First-principles data

In2GaAl2P5 (Cm, #8) was studied in PET-MAD-S 1.6 (machine-learned potential), where its lowest optical phonon at the zone centre (negative if imaginary) equals 62.06 cm⁻¹.